First-principles data

Al4ZrTi2O12 (R-3) | hybrid DFT (HSE06) | E_mix (ref. Al4Ti3O12 and Al4Zr3O12, both R-3): -31.80 meV atom⁻¹